- amorphous SiO2 with 4.1 OH per nm², band of the O-H stretch of hydrogen-bonded OH bonded to Hf and Si (one mode per cell) at the reacting site after the step O-H* + HfCl4 → O-HfCl3* + HCl, 1.5 nm² cell: r2SCAN+rVV10 (remark: such values missed their lab check in r2SCAN+rVV10; one small patch, and a learned potential made the glass; the product may have lower forms; rough for a hydrogen-bonded group) anharmonic wavenumber (Morse estimate) 3238 cm-1
- amorphous form of InGaZnO4, Ga atom (neighbours O at 1.84, 1.85, 1.86 and 1.88 Å; nearest metal Zn at 3.12 Å; 4.6 Å from the defect) at an O vacancy (charge +1; the missing O was bonded to 1 In and 3 Zn; nearest metals Zn at 1.9 Å, Zn at 2.0 Å, In at 2.2 Å, Zn at 2.4 Å and Ga at 3.4 Å): DFT (r2SCAN) (remark: a learned potential made the glass; it may ionize in a larger cell; this form is never the stable one in HSE06) net s spin on the atom (in its PAW sphere) 0.007 electrons, net p spin on the atom (in its PAW sphere) 0.003 electrons, net d spin on the atom (in its PAW sphere) 0.000 electrons
- non-crystalline TiO2 with 4.1 OH nm⁻², on which O-H* + MoOF4 → O-MoOF3* + HF has taken place, reaction MoOF3* + H2 → MoHF3(OH)*, A = 1.46 nm² per cell: r2SCAN+rVV10 (remark: not checked against measurements; one patch of a glass that a learned potential made; the reference surface relaxed to a lower form) activation barrier (from the adsorbed state) 1.75 eV, transition-state energy (relative to the separated reactants) 1.61 eV, reaction energy (from the separated reactants to the adsorbed products) 0.74 eV
- monoclinic HfO2, C-on-O substitution, 3-fold O site, q = -2, 1e20 cm⁻³ defects, no phonon-carrier scattering: PBEsol (partly with r2SCAN force constants) + T-matrix and Boltzmann transport (remark: the same calculation in r2SCAN missed its lab check on dopants that give free carriers; the defect's scattering is probably a little low; the host's anharmonic force constants fit less well than usual) mean phonon-defect scattering rate from the force-constant change alone (1.5 THz) 4.7 ns⁻¹, mean phonon-defect scattering rate from the force-constant change alone (2 THz) 30 ns⁻¹, mean phonon-defect scattering rate from the force-constant change alone (3 THz) 66 ns⁻¹, mean phonon-defect scattering rate from the force-constant change alone (4 THz) 53 ns⁻¹, mean phonon-defect scattering rate from the force-constant change alone (6 THz) 75 ns⁻¹, mean phonon-defect scattering rate from the force-constant change alone (8 THz) 110 ns⁻¹
- bare molybdenum(110), full inhibitor layer of butylamine (bound by BuNH2 → C4H10N* + ½ H2), 1.54 nm² surface unit cell, packing density 5.9 molecules/nm²: r2SCAN+rVV10 mean length of the N-Mo bonds to the surface 2.19 Å, mean Bader charge of a molecule's largest adsorbed fragment -0.58 e, change in the cell's dipole moment from the uninhibited surface (positive if its positive end points outward) 1.73 e Å
- dimerized Si(100) (2×1) with a monolayer of H, one on each dimer atom, Cl atom (in Cl3Ga; bonded to Ga, and to Si of the surface) of reacted GaCl3 (inserted into a surface Si-Si bond), adsorption density 0.85 nm⁻²: r2SCAN+rVV10 (remark: other products may be lower) bond length Cl-Ga 2.56 Å, bond length Cl-Si (to the surface) 2.13 Å, height above the adsorbate-free surface's top heavy atom 2.0 Å
- (0001) face of bare ruthenium, ordered monolayer of the carboxylic acid C13H23F3O2 (R-COOH → RCOO* + ½ H2, R = 12,12,12-trifluorododecyl), coverage 3.17 molecules nm⁻², 1 per surface cell: rev-vdW-DF2 number of gauche bonds in the tails 0 per cell, mean number of bonds to the surface 2 per molecule, mean bond length from the molecule's O to the surface's Ru 2.09 Å
- O interstitial near the Si4O5N2–Si(001) interface, 5.0 Å into the amorphous Si4O5N2 from interface 2, bonded to 1 N + 1 Si at charge 0, bonded to 2 Si at charge -2: TASK (remark: one site in one model; shallow levels aren't counted; its depth differs with its charge) stable charge with the Fermi level at the VBM of Si 0.00 e, stable charge with the Fermi level at the CBM of Si -2 e
- single CH4 molecule on freestanding graphene with a pore formed by removing one six-carbon ring and capping each of the 6 edge atoms with one H, at the maximum of the minimum-energy path through the sheet: r2SCAN+rVV10 distance of its centre of mass from the sheet's mid-plane 0.28 Å, lateral distance of its centre of mass from the defect's centre 0.14 Å, Bader charge of the molecule 0.02 e, shortest distance from the molecule's H to the sheet's H 1.59 Å, shortest distance from the molecule's C to the sheet's H 2.06 Å, longest C-H bond length in the molecule 1.087 Å
- InCu4Ca (F-43m), monocrystalline with (001) top facet, current flow in the plane of that facet and normal to [110], zero surface specularity: r2SCAN + a Boltzmann size-effect model (remark: not checked against measurements; its bulk resistivity comes from a calculation that missed its lab check) thin-film resistivity at 295 K (5 nm thick) 22.2 μΩ cm, thin-film resistivity at 295 K (10 nm thick) 18.7 μΩ cm, thin-film resistivity at 295 K (20 nm thick) 16.6 μΩ cm
- 5-layer stack of WS2 in AbA BcB AbA BcB CbC stacking, stacking sequence read from the bottom up, capital letters denote anions: rev-vdW-DF2 with spin-orbit coupling (remark: not checked against measurements) mean electrostatic potential at layer 2's atoms minus layer 1's (from the bottom) -50.7 mV, mean electrostatic potential at layer 3's atoms minus layer 2's (from the bottom) 59.3 mV, mean electrostatic potential at layer 4's atoms minus layer 3's (from the bottom) -60.4 mV, mean electrostatic potential at layer 5's atoms minus layer 4's (from the bottom) -9.1 mV
- In-Ga-Zn oxide (amorphous, 5:1:3 metal atomic ratio), O atom (bonded to 3 In; to 3 In and 1 Zn without the defect; 3.02 Å from the defect) at interstitial H (charge -1; as a hydroxyl; nearest metals Zn at 2.4 Å, Zn at 2.5 Å, In at 2.5 Å, In at 2.9 Å and In at 3.3 Å): HSE06 on r2SCAN geometries (remark: such values missed their lab check; a learned potential made the glass; it may ionize in a larger cell; metals trap two of the electrons, and in HSE06 such forms are almost never as stable as charge +1; includes a lasting rearrangement of the glass) quadrupole coupling C_Q of ¹⁷O 4.98 MHz